First-principles data

Task: estimate the r2SCAN result for hexagonal titanium aluminum carbide 312 (space group P6₃/mmc).
Answer: density of states within about 0.4 eV of the Fermi level 0.300 states/eV per atom

Task: estimate the PBEsol result for a neutral Ti vacancy in epsilon-dititanium nitride (space group P4₂/mnm) (periodic cell with 24 atoms).
Answer: density of states within about 0.4 eV of the Fermi level 0.615 states/eV per atom